Calculated properties

formula & space group & system & theory & remark & result \\
\hline
gas-phase dissociative ionization e⁻ + Pt(allyl)2 → Pt(allyl) + allyl⁺ + 2 e⁻ & - & - & CCSD(T)//ωB97X-D3(BJ) & not checked against measurements & reaction threshold energy from thermochemistry at 0 K 12.19 eV \\
a-InGaZnO₄ with 6.9 surface OH sites per nm² & - & band of the O-H stretch of weakly hydrogen-bonded OH bonded to Ga and In (one mode per cell) at the reacting site after the step O-SiH2(NEt2)* + H2O → O-SiH2(OH)* + HNEt2 (earlier: SiH2(NEt2)2 binds at O-H and loses NEt2 as HNEt2), 1.2 nm² cell & rev-vdW-DF2 & such values missed their lab check in r2SCAN+rVV10; one small patch, and a learned potential made the glass; the product may have lower forms & harmonic normal-mode frequency 3555 cm⁻¹ \\
α-cristobalite SiO₂(101) slab bearing 4.9 single silanols (≡Si-OH) per square nanometer of surface & - & gain peak (mostly the Si-O stretch of O bonded to Hf and Si) in the infrared difference spectrum (after less before, reacting groups only, field normal to the surface, 20 cm-1 line width) of the step O-Hf(NEtMe)(OH)2* + H2O → O-Hf(OH)3* + HNEtMe (earlier: Hf(NEtMe)4 binds at O-H and loses NEtMe as HNEtMe, then H2O replaces the grafted group's NEtMe with OH, releasing HNEtMe (twice)), 1.6 nm² cell & r²SCAN+rVV10 & such values missed their lab check in r2SCAN+rVV10; the product may have lower forms & harmonic normal-mode frequency 1045 cm⁻¹ \\
tantalum nitride & P6̄m2 & cleavage fracture on a (101̄0) plane decorated with C_N substitutional defects, WC-type structure, 2.95 C per nm² or 1 per 4 primitive cells of the plane, neutral cell, cut between atomic planes 1.70 Å apart, with N outermost on one side and Ta on the other & PBEsol on rescaled r²SCAN geometries & not checked against measurements; may be of another magnetic state; the guest affects this cut only indirectly & change in rigid work of separation per C atom relative to the pure crystal -0.56 eV; maximum traction under rigid separation (estimated at the r2SCAN peak-traction opening) 57.5 GPa; relative change in maximum cleavage stress with respect to the pristine crystal, estimated at the separation where the r²SCAN traction peaks -8.6 % \\